DFT results

Compound & Theory & In-Cl bond distance to the departing ligand in the reactant complex [angstrom] & Σ(Wiberg-Mayer bond orders) to the leaving ligand & Relaxed force constant of the bond that breaks [N/m] & sum of Bader atomic charges over the leaving ligand in the reactant [e] & Electronic dissociation energy to frozen fragments [kJ mol⁻¹] \\
\hline
gas-phase reaction InCl2(NMe2) → InCl(NMe2) + Cl & PBE0-D3(BJ) & 2.310 & 0.90 & 215 & -0.58 & 383 \\